compound & symmetry & method & result \\
\hline
Ta$_2$MoIr & P4/mmm & DFT-r2SCAN & field gradient Vzz (Ir) 18.4 ×10²¹ V/m²; field gradient's asymmetry (Ir) 0.00; quadrupole coupling size (Ir) 363 MHz; highest NQR line (Ir) 182 MHz \\
Sr4PdPt & P4/mmm & DFT-r2SCAN & field gradient Vzz (Pt) -0.63 ×10²¹ V/m²; field gradient's asymmetry (Pt) 0.00 \\
NbAuZn$_2$ & P4/mmm & DFT-r2SCAN & field gradient Vzz (Au) 6.75 ×10²¹ V/m²; field gradient's asymmetry (Au) 0.00 \\
PaPtCu & P6$_3$/mmc & DFT-r2SCAN & field gradient Vzz (Pt) 48.4 ×10²¹ V/m²; field gradient's asymmetry (Pt) 0.00 \\
HgH2P4O12 & P21/c & DFT-r2SCAN & field gradient Vzz (Hg) 19.8 ×10²¹ V/m²; field gradient's asymmetry (Hg) 0.34; quadrupole coupling size (Hg) 185 MHz; highest NQR line (Hg) 94.4 MHz \\
Ag$_5$AuSe$_4$ & C2/m & DFT-r2SCAN & field gradient Vzz (Au) 16.0 ×10²¹ V/m²; field gradient's asymmetry (Au) 0.65; quadrupole coupling size (Au) 212 MHz; highest NQR line (Au) 113 MHz \\
ScIr$_4$CuGa$_2$ & P4/mmm & DFT-r2SCAN & field gradient Vzz (Ir) -4.47 ×10²¹ V/m²; field gradient's asymmetry (Ir) 0.55 \\
CsOsO4 & I41/a & DFT-r2SCAN & field gradient Vzz (Os) -12.8 ×10²¹ V/m²; field gradient's asymmetry (Os) 0.00 \\
Cs$_6$AuCl$_5$ & C2/m & r²SCAN+rVV10 & field gradient Vzz (Au) -0.193 ×10²¹ V/m²; field gradient's asymmetry (Au) 0.10; quadrupole coupling size (Au) 2.56 MHz; highest NQR line (Au) 1.28 MHz \\
AuIn5Te8 & C2 & r²SCAN+rVV10 & field gradient Vzz (Au) 2.47 ×10²¹ V/m²; field gradient's asymmetry (Au) 0.07; quadrupole coupling size (Au) 32.6 MHz; highest NQR line (Au) 16.3 MHz \\
FePd2Pt5 & I4/mmm & DFT-r2SCAN & field gradient Vzz (Pd) 0.11 ×10²¹ V/m²; quadrupole coupling size (Pd) 1.79 MHz; highest NQR line (Pd) 0.537 MHz \\
Y2RhIrSi4 & Amm2 & DFT-r2SCAN & field gradient Vzz (Ir) 3.89 ×10²¹ V/m²; field gradient's asymmetry (Ir) 0.18; quadrupole coupling size (Ir) 76.8 MHz; highest NQR line (Ir) 38.6 MHz \\
Na4IrSbO6 & C2 & DFT-r2SCAN & field gradient Vzz (Ir) 0.74 ×10²¹ V/m²; field gradient's asymmetry (Ir) 0.03; quadrupole coupling size (Ir) 14.5 MHz; highest NQR line (Ir) 7.26 MHz \\
CoRuIr$_2$ & I4/mmm & DFT-r2SCAN & field gradient Vzz (Ir) 3.39 ×10²¹ V/m²; field gradient's asymmetry (Ir) 0.00; quadrupole coupling size (Ir) 66.9 MHz; highest NQR line (Ir) 33.5 MHz \\
LaMg3Ag & Pnma & DFT-r2SCAN & field gradient Vzz (Ag) 1.14 ×10²¹ V/m²; field gradient's asymmetry (Ag) 0.15 \\
CaAuCd & Pnma & DFT-r2SCAN & field gradient Vzz (Au) 19.5 ×10²¹ V/m²; field gradient's asymmetry (Au) 0.95 \\
LaPt$_2$In$_7$ & I4/mmm & DFT-r2SCAN & field gradient Vzz (Pt) -3.15 ×10²¹ V/m²; field gradient's asymmetry (Pt) 0.00 \\
La3Pt2In3 & P-62m & DFT-r2SCAN & field gradient Vzz (Pt) 31.2 ×10²¹ V/m²; field gradient's asymmetry (Pt) 0.00 \\
CoPtGa$_2$ & P4/mmm & DFT-r2SCAN & field gradient Vzz (Co) 0.34 ×10²¹ V/m²; quadrupole coupling size (Co) 3.49 MHz; highest NQR line (Co) 0.747 MHz; field gradient Vzz (Pt) -6.04 ×10²¹ V/m²; field gradient's asymmetry (Pt) 0.00 \\
BaCa$_2$LaAu & P4/mmm & DFT-r2SCAN & field gradient Vzz (Au) 38.2 ×10²¹ V/m²; field gradient's asymmetry (Au) 0.00; quadrupole coupling size (Au) 505 MHz; highest NQR line (Au) 252 MHz \\
Pd$_9$AuZn$_2$ & P4/mmm & DFT-r2SCAN & field gradient Vzz (Au) 1.30 ×10²¹ V/m²; field gradient's asymmetry (Au) 0.00; quadrupole coupling size (Au) 17.2 MHz; highest NQR line (Au) 8.59 MHz \\
PdPtAgAu & R3m & DFT-r2SCAN & field gradient Vzz (Pt) -8.33 ×10²¹ V/m²; field gradient's asymmetry (Pt) 0.00 \\
Ba2Pd2Ga & R-3m & r²SCAN+rVV10 & field gradient Vzz (Ba) -3.83 ×10²¹ V/m²; field gradient's asymmetry (Ba) 0.00; quadrupole coupling size (Ba) 21.8 MHz; highest NQR line (Ba) 10.9 MHz; field gradient Vzz (Pd) 7.46 ×10²¹ V/m²; field gradient's asymmetry (Pd) 0.00 \\
AgIrF$_5$ & C2/c & DFT-r2SCAN & field gradient Vzz (Ir) -14.2 ×10²¹ V/m²; field gradient's asymmetry (Ir) 0.79; quadrupole coupling size (Ir) 279 MHz; highest NQR line (Ir) 153 MHz \\